- reaction Rh(EtCp)(chd)(g) + 13 NH3(g) → Rh(s) + 13 HCN(g) + 43/2 H2(g), chd: 1,3-cyclohexadiene: RPBE//rev-vdW-DF2 (remark: this method missed its lab check, putting depositions too far uphill) ΔE_elec of reaction 26.16 eV, ΔG_rxn (200 °C, each gas at 1 bar) 7.95 eV, ΔG_rxn (300 °C, each gas at 1 bar) 5.19 eV, ΔG_rxn (400 °C, each gas at 1 bar) 2.37 eV
- single H atom adsorbed on Cu(111): r2SCAN+rVV10 shortest distance to an Cu atom at the transition state of the lowest-barrier hop 1.65 Å, perpendicular height at the transition state for the most favourable hop, referenced to the clean surface's highest atom 1.11 Å, Bader charge at the transition state of the lowest-barrier hop -0.27 e, unsigned Hirshfeld spin moment of the adatom in the transition state for the easiest hop 0.00 μ_B
- SiH3CH2CHCH2(ads) → CH2CHCH2(ads) + SiH3(ads) on IrSi(011) with Si termination, axes b < a < c: rev-vdW-DF2 (remark: not checked against measurements; a pose with a barely broken bond is lower) ΔE of reaction with adsorbates at infinite separation -1.39 eV
- bare α-quartz SiO2(0001), closed by siloxane bridges, band of the N-C stretch of CH2 bonded to C and N (mixed with the N-C stretch of CH3 bonded to N; skeletal bend at Hf bonded to three N and O; 3 modes per cell) at the reacting site after the step Hf(NEtMe)4 → Hf(NEtMe)3* + NEtMe*, cell covering 1.4 square nanometres: r2SCAN+rVV10 (remark: such values missed their lab check in r2SCAN+rVV10; the product may have lower forms) intensity-weighted band centre (harmonic) 1185 cm-1
- surface reaction CH3CN_ads → CH2CN_ads + H_ads on CoSi(100), Co/Si termination: RPBE//rev-vdW-DF2 activation barrier relative to the adsorbed reactant 1.21 eV, transition-state level on the energy profile, with the gas-phase reactant as zero 0.64 eV
- gas-phase dissociative attachment (e + MgI(OH) → OH + MgI⁻): CCSD(T)//ωB97X-D3(BJ) (remark: not checked against measurements) thermodynamic energy threshold E_thr at 0 K 2.91 eV
- Ruddlesden-Popper-type Sr2TiO4, (001) film at -3% biaxial strain, space group Cmce, the ideal Ruddlesden-Popper cell's axes a ≤ b, single domain at 0 K and fixed strain: r2SCAN+rVV10 with PBEsol's Born charges and ε∞ (remark: this method missed its lab check) through-thickness large-signal dielectric constant κ for a ±1 MV/cm field swing 23.4, out-of-plane polarization change ΔP_⊥ under an applied field of 1 MV/cm 1.98 μC/cm2, stored energy density U (E = 1 MV/cm, out of plane) 0.99 J/cm³
- ZnS (F-43m), 1/6[11-2](111) slip, glide set, electron-doped to 2×10²⁰ e⁻/cm³: r²SCAN Burgers vector magnitude of the slip 2.201 Å
- a free-standing (011) film of 6 cation layers cut from polar orthorhombic (Pca21) HfO2, polar axis c, with 3 H2O taken up on each face and 1 × (H⁺ taken off on the positive face and H⁺ added on the negative face) per 37 Å² cell: r2SCAN+rVV10 (remark: not checked against measurements) average metal–oxygen bond distance for O bonded to 3 cations at the positively poled surface 2.10 Å, average net atomic charge (Bader) of oxygen with 3 cation neighbors at the polarization's positive face -1.31 e, average M–OH bond length for OH attached to 1 metal center at the P+ surface 2.06 Å, average Bader charge of OH coordinated to 1 cation on the positively polarized surface -0.68 e, mean bond length ⟨d⟩ between OH and its 2 cation neighbours on the face with positive bound charge 2.15 Å, mean Bader charge of μ_2-OH on the face at the positive end of the polarization -0.69 e
- MoS2 (2H, freestanding monolayer, 2% biaxial tension) with O in place of one S atom: rev-vdW-DF2 most stable charge state for E_F at midgap 0.00 e
- an isolated pair of neutral Na and W atoms, lowest electronic state found, relative to the separate atoms: scalar-relativistic r2SCAN (remark: not checked against measurements) pair interaction energy at an interatomic distance of 0.25 Å 7762.9 eV, pair interaction energy at an interatomic distance of 0.3 Å 4952.3 eV, pair interaction energy at an interatomic distance of 0.35 Å 3290.4 eV, pair interaction energy at an interatomic distance of 0.4 Å 2279.2 eV, pair interaction energy at an interatomic distance of 0.45 Å 1628.1 eV, pair interaction energy at an interatomic distance of 0.5 Å 1183.6 eV
- WH2 + Cl⁻ channel of DEA to gaseous WH2Cl: CCSD(T)//ωB97X-D3(BJ) (remark: not checked against measurements) thermodynamic energy threshold E_thr at 0 K 0.89 eV
- clean Ru(0001), reaction HfCp(NMe2)3 → C11H22HfN3* + H* (by C-H scission; HfCp(NMe2)3 = (cyclopentadienyl)tris(dimethylamido)hafnium) at a full inhibitor layer of ethanol (bound by EtOH → C2H5O* + ½ H2; 5.7 per nm²), 1.57 nm² supercell, gas pressure 10 Pa: transition-state theory on rev-vdW-DF2//r2SCAN+rVV10 (remark: not checked against measurements; a product has no bond to the surface, and might desorb; an unconfirmed saddle; assumes that the H is carried off; the inhibitors move aside, over an unknown barrier; with estimated vibrations) log10 of the net rate per site in s⁻¹ at 150 °C, for this reaction in the absence of competing ones -20.5, log10 of the net rate per site in s⁻¹ at 250 °C, for this reaction in the absence of competing ones -18.0, log10 of the net rate per site in s⁻¹ at 350 °C, for this reaction in the absence of competing ones -16.2
- wet-chemical oxidation of the Si-C bond in a SiOCH low-k dielectric (Si(OH)3-CH3 cluster) by aqueous H2SO5, stepwise oxidation mechanism, with 3 additional explicit waters, etchant as a preformed complex at 1 M: ωB97M-V/C-PCM//B3LYP-D4 (remark: this method missed its lab check) complexation free energy at 25 °C (reactant complex minus separated reactants) 10.3 kJ/mol, free energy of TS1 with respect to the isolated reactants at 25 °C (Si–O formation with 2 H transfers) 70.3 kJ/mol, relative Gibbs energy of the intermediate adduct (25 °C, separated reactants taken as zero) 61.9 kJ/mol, free energy of the product complex with respect to the isolated reactants at 25 °C -336.7 kJ/mol
- H interstitial in amorphous In-Ga-O (In:Ga = 1:1), 180-atom supercell, sample 8, E_F at the CBM, referenced to ½H2: HISS (remark: a learned potential made the glass; not checked against measurements) formation energy at the most stable site in charge state +1 -0.86 eV, defect formation energy at the lowest-energy site (q = -1, only the hydride counted for q = -1) 0.81 eV, ΔE_f of OH adjacent to two trapped electrons at its lowest-energy site (q = -1) 0.54 eV
- α-Al2O3 (R-3c), Ge-on-Al substitution (GeAl), charge +1, atom: Al with 6 O at 1.83 to 2.01 Å, 2.7 Å from the defect: r2SCAN ΔSCF (remark: such values missed their lab check, which had only other elements) Al 2p binding energy shift with respect to the pristine bulk 0.55 eV, initial-state term of ΔE_B(Al 2p) (defective minus perfect crystal) 0.54 eV, final-state term of the Al 2p CLS (referenced to the defect-free bulk) 0.01 eV
- TiP (P6_3/mmc): r²SCAN cell length a 3.498 Å, cell parameter along the c axis 11.681 Å; vs measured: a = 3.487 Å (room-temperature form, similar to NiAs)
- the reaction Al(C2H5)3I* + TiI3* → Al(C2H5)2I* + Ti(C2H5)I3* on Al-terminated γ-TiAl(110): rev-vdW-DF2 (remark: this method missed its lab check; the program warned about an electronic state; only an estimate, as no saddle converged) E_a relative to separately adsorbed reactants 0.32 eV
- pristine Ru(0001) against a methylated amorphous SiO2 model of SiOCH bearing 2.8 Si-CH3 and 1.4 OH groups per nm², initial uptake of RuO4 after the inhibitor 2,2,6,6-tetramethyl-3,5-heptanedione (enol) (100 Pa; a layer with a one-molecule gap in each cell wherever it stays), p_precursor = 10 Pa: transition-state theory on r2SCAN+rVV10 (no better than guessing on published processes) (remark: this method missed its lab check on sticking probabilities; first steps on ideal surfaces, not a film's selectivity; one patch of a glass that a learned potential made; the slab may have a lower form; this approach missed its lab check on selectivity; uptake on Ru(0001) is rough; uptake on SiOCH may be too low) log10 of the uptake selectivity for Ru(0001) over SiOCH (ratio of rates) at 150 °C 13.2, log10 of the uptake selectivity for Ru(0001) over SiOCH (ratio of rates) at 250 °C 11.5, log10 of the uptake selectivity for Ru(0001) over SiOCH (ratio of rates) at 350 °C 10.2
- am-Ga2O3, O atom (bonded to 3 Ga; to 4 Ga without the defect; 3.52 Å from the defect) at interstitial H (charge -1; as a hydroxyl; nearest metals Ga at 2.0 Å, Ga at 2.5 Å, Ga at 2.5 Å, Ga at 3.1 Å and Ga at 3.7 Å): r²SCAN (remark: such values missed their lab check; a learned potential made the glass; metals trap two of the electrons, and in HSE06 such forms are almost never as stable as charge +1) ¹⁷O QCC (C_Q) 3.89 MHz, EFG asymmetry parameter η 0.70
- formation of [Co(CH2N5)(H2O)5]⁺ from [Co(H2O)6]²⁺ and CH2N5⁻ with release of H2O in aqueous solution, ligand, in any protonation state: 5-aminotetrazolate: LC-ωPBE-D3(BJ)/SMD//B3LYP-D4 with no outer waters (remark: the same calculation in ωB97M-V/SMD missed its lab check; the method's mean absolute error on like measurements is 8.8 log units) base-10 logarithm of the binding constant K at 25 °C 6.2
- Al(CH2CHCH2)(N(CH3)2)2 surface species on (110)-oriented, Al/Co-terminated CoAl: RPBE//rev-vdW-DF2 (remark: the same calculation in rev-vdW-DF2 missed its lab check; the program warned about an electronic state) adsorption energy (negative values indicate binding) -1.16 eV, ΔE_f [Al(s), CH4(g), NH3(g), H2(g) reference] 6.79 eV
- low-density a-InGaZnO4 (ρ = 5.53 g/cm³), O atom (bonded to 3 In and 1 Zn; 2.70 Å from the defect) at an O vacancy holding one H (charge -1; as H on metal; the missing O was bonded to 4 In; nearest metals In at 1.9 Å, In at 2.0 Å, In at 2.5 Å, In at 2.7 Å and Ga at 3.6 Å): r²SCAN (remark: not checked against measurements; a learned potential made the glass; metals trap two of the electrons, and in HSE06 such forms are almost never as stable as charge +1; includes a lasting rearrangement of the glass; without the cell's charged background, about 0.2 eV higher per unit of positive charge; with the core hole its sign may differ) ΔE_B(O 1s, initial state) with respect to the pristine-film O average -0.18 eV, initial-state O 1s core-level binding energy shift relative to the same atom in the defect-free structure -0.18 eV
- amorphous InGaZnO_x (In/Ga/Zn molar ratio 1/1/4), O atom (bonded to 1 In, 1 Ga and 1 Zn; 2.44 Å from the defect) at interstitial H (charge -1; as a hydroxyl; nearest metals Zn at 2.4 Å, Zn at 2.4 Å, Ga at 3.1 Å, In at 3.4 Å and Ga at 3.4 Å): HSE06 on r2SCAN geometries (remark: such values missed their lab check; a learned potential made the glass; metals trap two of the electrons, and in HSE06 such forms are almost never as stable as charge +1) ¹⁷O QCC (C_Q) 4.81 MHz